Compound & Space group & Case & Functional & Average volume per atom [Å³/atom] \\
\hline
trigonal Mo₃Si₅C₈ & P3m1 & (0001)-plane biaxial strain: -0.75% & r²SCAN & 11.2 \\
tetragonal ordered PbHf₀.₅Ti₀.₅O₃ & P4mm & - & SevenNet-0 (machine-learned potential) & 13.9 \\
orthorhombic TaW₂MoSe₈ & Pmm2 & - & PBE+D3(BJ) & 20.1 \\
Zn4TeO7 & F-43m & - & AM05 & 13.5 \\